Q: What does optB88-vdW//rev-vdW-DF2 give for the reaction RuO(tmm)* → RuO* + tmm* on Ru(0001) (tmm: trimethylenemethane) (remark: the same calculation in rev-vdW-DF2 missed its lab check)?
A: The intrinsic activation energy of the surface step, from the adsorbed reactant is 0.59 eV.

Task: estimate the optB88-vdW//rev-vdW-DF2 result for the decomposition of surface-bound MoO2F to surface-bound MoOF and oxygen adatom on Mo(110) (remark: the same calculation in rev-vdW-DF2 missed its lab check).
Answer: intrinsic activation energy of the surface step, from the adsorbed reactant 0.22 eV

Task: estimate the r2SCAN+rVV10//rev-vdW-DF2 result for the dissociation of adsorbed RhCl(CO)2 into adsorbed Rh(CO)2 and Cl on H-precovered Rh(111) (11.9 H atoms per nm²) (1.01 nm² cell) (remark: the same calculation in rev-vdW-DF2 missed its lab check on clean surfaces' barriers; the slab's lower magnetic state isn't used).
Answer: intrinsic activation energy of the surface step, from the adsorbed reactant 0.37 eV, apparent activation energy relative to the gas-phase reactant -2.82 eV and TS energy shift, covered minus clean surface, gas-referenced 1.06 eV

Task: estimate the optB88-vdW//rev-vdW-DF2 result for the reaction Ir(acac)(CO)2* → Ir(CH3C(O)CC(CH3)O)(CO)2* + H* on Ir(111) precovered with 6.2 CH3 per nm² (1.61 nm² cell, acac: acetylacetonate) (remark: the same calculation in rev-vdW-DF2 missed its lab check on clean surfaces' barriers; the barrier may be too high, as the path starts above the reactants' lowest state).
Answer: intrinsic activation energy of the surface step, from the adsorbed reactant 2.13 eV, apparent activation energy relative to the gas-phase reactant 0.44 eV and TS energy shift, covered minus clean surface, gas-referenced 2.22 eV